rMS-RPBEl gives the neutral Ga vacancy (next to 4 As) in InGa2N2As (space group No. 156) (pure-element reservoirs, 48-atom supercell) (remark: doubtful: it includes the strain energy of another functional's geometry) a formation energy E_f of -0.50 eV.

MACE-MPA-0 (machine-learned potential) predicts that the neutral Cd vacancy (site 2 of 4) in Cd4ZnS3Se2 (space group No. 8) (pure-element reservoirs, 30-atom supercell) has a formation energy E_f of 2.31 eV.